Calculations on YCo2Sb2 [P4/nmm] with r2SCAN meta-GGA yield an interband ε2 at 3 eV of 12 and an interband ε2 at 5 eV of 10.

With HSE06 hybrid DFT, we obtain for tetragonal Cs2PtBr2F4 [I4/mmm, tetragonal] a calculated minimum direct energy gap of 2.67 eV, a calculated Eg^SOC of 2.49 eV and a calculated direct band gap with SOC of 2.49 eV.